Sn_4 on the (101) surface of α-cristobalite SiO$_2$ bearing 4.9 F atoms per nm², lowest-energy geometry found, no chemical reaction with the support | r²SCAN+rVV10 (remark: this method missed its lab check; the flat form isn't level) | E$_b$/n relative to isolated adatoms (positive = attractive) 2.09 eV | detachment energy of one atom to an isolated adatom 3.23 eV | binding energy per atom relative to free atoms (positive = bound) 2.38 eV | fragmentation energy into adsorbed clusters of 2 and 2 atoms 3.84 eV
gas-phase dissociation AlMe2(SH) → AlMe2 + SH | CCSD(T)//ωB97X-D3(BJ) (remark: not checked against measurements) | D_0 4.22 eV
substitutional As at the Mo site 4.6 Å below the Si-terminated (10$\bar{1}$1) surface of hexagonal MoSi$_2$ | RPBE on rescaled rev-vdW-DF2 geometries (remark: the same calculation in rev-vdW-DF2 missed its lab check on pure metals) | reaction energy of As-for-Mo substitution by AsH$_3$ gas, with 3/2 H$_2$(g) and solid Mo as by-products 4.36 eV
monoclinic (P21/c) Hf0.5Zr0.5O2 with Ti on 3.12% of the cation sites, stress-free, one quasi-random Zr16Hf15TiO64 cell | r²SCAN+rVV10 (remark: not checked against measurements) | short lattice constant of the pseudocubic cell 5.100 Å | middle pseudocubic lattice parameter 5.199 Å | longest pseudocubic lattice constant 5.270 Å